DFT results

According to HSE03, the (10-10) surface plane of O7 Tl4 V2 (space group P-3m1, #164) (film 15.8 angstroms in thickness) has a theoretical smallest direct gap of 3.361 eV.
At the r²SCAN+D3(BJ) level, a nanosheet of S1 Se1 Sn1 (space group P3m1, #156) (1 monolayer) shows a theoretical smallest direct gap of 1.687 eV.
According to HSE06@PBE, N2 O1 Si2 (space group Cmc2_1, #36) has a theoretical smallest direct gap of 6.605 eV.
According to DFT-PBEsol, the (001) surface of PbF2 (space group P41212) (10.0 Å film) has a theoretical smallest direct gap of 3.994 eV. Experimentally, bulk PbF2 (cubic, Fm-3m) has a band gap of 5.0 eV.
At the DFT-HSE06 level, the (11-20) surface plane of Cu1 In1 Te2 (space group P3m1, #156) (film 6.6 angstroms in thickness) shows a theoretical smallest direct gap of 1.115 eV. As measured, bulk Cu1 In1 Te2 (chalcopyrite, I-42d) has a band gap of 0.95 eV (298 K).
According to PBE+D3(BJ), the (10-10) surface plane of 4H-SiC (slab thickness 8.0 Å, H-passivated) has a theoretical smallest direct gap of 2.861 eV. Measurements on bulk SiC (3C, F-43m) find a smallest direct gap of 6.0 eV (298 K).
At the DFT-PBE level, As2 Ga3 Sb1 (space group I-4m2, #119) (remark: doubtful: the gap is so narrow that the bands may be crossed or inverted) shows a theoretical smallest direct gap of 0.121 eV.
According to PBE+D4, a sheet of CuTe2Cl (space group P21/c) (2 layers) has a theoretical smallest direct gap of 0.703 eV.